La2ScSbTe6 (Cm) by rVV10 → theoretical band gap E_g 0.71 eV
Bi₂Sc₆PS₃ (C2/m) by PET-OMAD-S (machine-learned potential) → G_Hill 46.61 GPa, Young's modulus (Voigt–Reuss–Hill average) 118.3 GPa, ν_H 0.270, isotropic aggregate V_P 5.136 km s⁻¹, speed of sound (shear waves, polycrystal) 2.885 km s⁻¹, Debye temperature from elastic constants 351.3 K
Lu₂YF₃Br₆ (C2/m), -0.5% uniaxial deformation along [001] by r2SCAN+D3(BJ) (remark: without LO-TO splitting) → highest-frequency Γ mode without LO–TO splitting 523 cm^-1
KSbTe2 (R-3m) by DFT-PBEsol (remark: doubtful) → hole conductivity effective mass (directional harmonic mean) 1.033 m₀
YHfCu4 (P4/mmm) by PET-OMAD-S (machine-learned potential) → G_Hill 40.81 GPa, Young's modulus (Voigt–Reuss–Hill average) 108.9 GPa, elastic stiffness coefficient c11 129.7 GPa, elastic stiffness coefficient c12 102.1 GPa, elastic stiffness coefficient c13 88.39 GPa, elastic stiffness coefficient c33 173.0 GPa
AgRh₂Ca₂ (Immm) by DFT-r2SCAN → lowest zone-center optical phonon frequency (negative if imaginary) 68.92 cm^-1
SrKSb (P6₃/mmc) by mBEEF → conduction-band effective mass 0.36 m₀
PdPtFe₂ (Cmmm) by DFT-r2SCAN → atomic volume 13.8 A^3/atom